Computed values

With WC, we obtain for TiMgBr$_6$ [R-3, no. 148] a lowest optical phonon frequency at Γ (imaginary shown as negative) of 62.83 cm^-1.

Calculations on CdCN$_2$ [I-42d, no. 122] with PET-OMAD-S (machine-learned potential) yield a lowest optical phonon frequency at Γ (imaginary shown as negative) of 31.12 cm^-1.

With PET-MAD-S 1.6 (machine-learned potential), we obtain for CaYAu2Ga4 [Amm2] a lowest optical phonon frequency at Γ (imaginary shown as negative) of 68.13 cm^-1.

Calculations on Pt$_2$SnTiS$_8$ [C2/m, no. 12] with PET-OMAD-S+D3(BJ) (machine-learned potential) yield a lowest optical phonon frequency at Γ (imaginary shown as negative) of -167.8 cm^-1.

Calculations on Zn$_6$CdS$_7$ [R3m, no. 160] with PET-OMat-S+D3(BJ) (machine-learned potential) yield a lowest optical phonon frequency at Γ (imaginary shown as negative) of 31.06 cm^-1.

With PET-OMAD-S (machine-learned potential), we obtain for W5As4 [I4/m] a lowest optical phonon frequency at Γ (imaginary shown as negative) of 97.28 cm^-1.

Calculations on Cu$_7$Fe [I4/mmm, no. 139] with PET-OMat-S (machine-learned potential) yield a lowest optical phonon frequency at Γ (imaginary shown as negative) of 127.0 cm^-1.

Calculations on AlAg$_7$ [Fm-3m, no. 225] with SG4 yield a lowest optical phonon frequency at Γ (imaginary shown as negative) of 54.49 cm^-1.

Calculations on Mn5Ni [P-62m] with MEAM (force field) yield a lowest optical phonon frequency at Γ (imaginary shown as negative) of 127.9 cm^-1.

Calculations on Cd$_3$Au$_4$La [P4/mmm, no. 123] with DFT-HSE06 yield a lowest optical phonon frequency at Γ (imaginary shown as negative) of -37.01 cm^-1.

Calculations on CH$_3$N$_3$O$_2$S [P-1, no. 2] with rVV10 yield a lowest optical phonon frequency at Γ (imaginary shown as negative) of 52.44 cm^-1.

Calculations on RuNiCo [P3m1, no. 156] with SevenNet-0 (machine-learned potential) yield a lowest optical phonon frequency at Γ (imaginary shown as negative) of 77.12 cm^-1.

With vdW-DF, we obtain for Pd$_2$HfO$_6$ [P-31m, no. 162] a lowest optical phonon frequency at Γ (imaginary shown as negative) of 148.2 cm^-1.

With PET-OMat-S (machine-learned potential), we obtain for Mn3Co4Sn2 [P-3m1] a lowest optical phonon frequency at Γ (imaginary shown as negative) of 88.98 cm^-1.

Calculations on AlCoPt [P-62m, no. 189] with DFT-PBEsol yield a lowest optical phonon frequency at Γ (imaginary shown as negative) of 67.44 cm^-1.

Calculations on AgYHfMg [P4mm, no. 99] with DFT-PBEsol yield a lowest optical phonon frequency at Γ (imaginary shown as negative) of 93.89 cm^-1, a reflectance (589 nm) of 60.65 %, a real part of the complex refractive index at 589 nm of 2.746, a k at 589 nm of 3.725, a real part of the complex refractive index at 193 nm of 1.082 and a k at 193 nm of 1.688.

Calculations on In$_2$Ni$_2$Eu [C2/m, no. 12] with PET-OMat-S (machine-learned potential) yield a lowest optical phonon frequency at Γ (imaginary shown as negative) of 72.48 cm^-1.

Calculations on LiAs$_3$O$_8$ [C2/m, no. 12] with MACE-MPA-0 (machine-learned potential) yield a lowest optical phonon frequency at Γ (imaginary shown as negative) of -81.49 cm^-1.

With DFT-PBEsol, we obtain for Au$_3$Li$_3$Mn$_2$ [Pmmm, no. 47] (remark: not the ground state) a lowest optical phonon frequency at Γ (imaginary shown as negative) of 31.14 cm^-1.

Calculations on TaNb$_{11}$ [Cmmm, no. 65] with PET-OMat-S (machine-learned potential) yield a lowest optical phonon frequency at Γ (imaginary shown as negative) of 87.30 cm^-1.

Calculations on Sn$_2$GaNi$_4$Sb [I4/mmm, no. 139] with PET-OMat-S (machine-learned potential) yield a lowest optical phonon frequency at Γ (imaginary shown as negative) of -104.1 cm^-1.

Calculations on C$_7$H$_3$IN$_4$ [P2$_1$, no. 4] (pressurized to 4.5 GPa) with rVV10 yield a lowest optical phonon frequency at Γ (imaginary shown as negative) of 42.46 cm^-1.

With DFT-r2SCAN, we obtain for AlAgSiO$_4$ [I-4, no. 82] a lowest optical phonon frequency at Γ (imaginary shown as negative) of 82.17 cm^-1.

With DFT-r2SCAN, we obtain for CrVTi$_3$N$_5$ [R3m, no. 160] (remark: doubtful) a lowest optical phonon frequency at Γ (imaginary shown as negative) of 131.0 cm^-1.

With DFT-r2SCAN, we obtain for a free-standing 2D crystal of WS$_2$ (-0.5% in-plane biaxial strain) a lowest optical phonon frequency at Γ (imaginary shown as negative) of 296.2 cm^-1.

Calculations on SiSn [P6$_3$mc, no. 186] (+3% equibiaxial strain in (0001)) with DFT-PBEsol yield a lowest optical phonon frequency at Γ (imaginary shown as negative) of 46.90 cm^-1.

With CHGNet 0.3.0 (machine-learned potential), we obtain for Bi$_2$MnCa$_3$O$_9$ [P-3m1, no. 164] a lowest optical phonon frequency at Γ (imaginary shown as negative) of -406.7 cm^-1.

Calculations on MgHgZnS3 [P3m1] with PET-OMAD-S+D3(BJ) (machine-learned potential) yield a lowest optical phonon frequency at Γ (imaginary shown as negative) of 34.42 cm^-1.

Calculations on Al$_4$CuCo$_2$ [C2/m, no. 12] with PET-OMat-S (machine-learned potential) yield a lowest optical phonon frequency at Γ (imaginary shown as negative) of 121.1 cm^-1.

With r²SCAN+D3(BJ), we obtain for ZnSb$_2$Te [R3m, no. 160] a lowest optical phonon frequency at Γ (imaginary shown as negative) of 36.75 cm^-1.

With PET-OMat-S (machine-learned potential), we obtain for CaScSn6 [P4/mmm] a lowest optical phonon frequency at Γ (imaginary shown as negative) of 49.15 cm^-1.

Calculations on InHgAsSe [R3m, no. 160] with DFT-r2SCAN yield a lowest optical phonon frequency at Γ (imaginary shown as negative) of 26.02 cm^-1, a reflectance (589 nm) of 37.45 %, a real part of the complex refractive index at 589 nm of 3.740, a k at 589 nm of 1.204, a real part of the complex refractive index at 193 nm of 1.862 and a k at 193 nm of 1.871.